PBEsol+SOC predicts that SrCo3O4 [P4/mmm] has a magnetic moment of 0.62 μB/atom.
GGA-PBEsol gives monoclinic Sc₂NbVO₇ [#8] a magnetic moment of 0.18 μB/atom.
r²SCAN predicts that monoclinic SnGe₃C₂ [#8] (4 GPa) has a lowest optical phonon at the zone centre (negative if imaginary) of 74.58 cm⁻¹.
LDA gives tetragonal CdGa₂SiN₄ [#121] (10 GPa) a calculated smallest direct gap of 2.319 eV.
LDA gives MgLaYAl [F-43m] a volume of 25.1 Å³/atom.
LDA gives monoclinic In₂AlP₂Sb [#8] (remark: doubtful: it includes the strain energy of another functional's geometry) a formation energy of -0.23 eV/atom.
PET-MAD-S 1.6 (machine-learned potential) gives La2Cu2GeSi [P4mm] a formation energy of -0.64 eV/atom.
LDA gives orthorhombic InAuSb₂ [#25] (remark: doubtful: the cells may differ in a second way, such as a distortion that only some of them made, so their differences needn't come from the stated change) a formation energy of 0.08 eV/atom.
HSE predicts that orthorhombic CuPdAg₄ [#47] has a bulk modulus of 104 GPa.
GGA-PBEsol gives Fr2Na3Br4Cl [C2/m] a mean electronic relative permittivity of 2.845 and a long-wavelength refractive index (mean over directions) of 1.687.
r²SCAN predicts that monoclinic Ag₂CdGeSe₂Te₂ [#5] has a shortest distance from Te to its first shell of neighbours of 2.616 Å and a longest distance from Te to its first shell of neighbours of 2.857 Å.
r²SCAN predicts that orthorhombic WRuIrRh [#47] has a density of states within about 0.2 eV of the Fermi level of 0.434 states/eV per atom, a mean Fermi velocity of 5.920 10⁵ m/s, a Drude plasma energy (mean over directions) of 5.750 eV and a resistivity times mean free path, ρλ (mean over directions) of 10.81 10⁻¹⁶ Ω m².
rVV10 predicts that trigonal SnMoS₃Te [#156] has a lowest optical phonon at the zone centre (negative if imaginary) of 19.53 cm⁻¹.
optB88-vdW predicts that triclinic Hf₃STe₃Se₂ [#1] (remark: doubtful: it includes the strain energy of another functional's geometry) has a formation energy of -1.17 eV/atom.
LDA predicts that Zr3Co6Al2In [Immm] (remark: doubtful: it includes the strain energy of another functional's geometry) has a formation energy of -0.48 eV/atom.
LMBJ predicts that orthorhombic Si₂CN₄ [#41] (uniaxial [100] strain of +2.4%, laterally clamped) has a calculated smallest direct gap of 5.918 eV.
AM05 gives orthorhombic Zr₂VWCo₂Si₄ [#21] (remark: doubtful: it includes the strain energy of another functional's geometry) an energy of mixing from ZrWCoSi2 and ZrVCoSi2 in the I-4m2 structure of -1.058 meV/atom.
HSE12s gives monoclinic LiSnBr₃ [#11] (strained +2.25% in shear between [100] and [010]) a calculated smallest direct gap of 3.507 eV.
r²SCAN gives tetragonal CaFeCoP₂ [#119] (remark: doubtful: it relaxed to a cell whose proportions differ from the given one's by over 8%) a density of states within about 0.2 eV of the Fermi level of 0.392 states/eV per atom, a shear modulus (Hill average) of 63.26 GPa, a Young's modulus (Hill average) of 154.1 GPa, an elastic constant C11 of 272.4 GPa, an elastic constant C12 of 79.17 GPa and an elastic constant C13 of 57.42 GPa.
r²SCAN gives monoclinic Sr₉P₅N [#8] a volume of 30.7 Å³/atom.
HISS gives rhombohedral BaIr₂Co [#160] (remark: doubtful) a volume of 23.2 Å³/atom.
LDA predicts that orthorhombic V₃Cu [#65] (5 GPa) (remark: without LO-TO splitting) has a highest zone-center phonon of 294 cm-1.
GGA-PBEsol predicts that KNaCdSe2 [I-4m2] has a bulk modulus of 22 GPa.
PBEsol+DMFT gives tetragonal Nb₂Te [#129] a largest lasting moment of a d shell in the paramagnet of 0.117 μB, a largest instantaneous moment of a d shell of 1.755 μB and a mass enhancement of the quasiparticles of 1.108.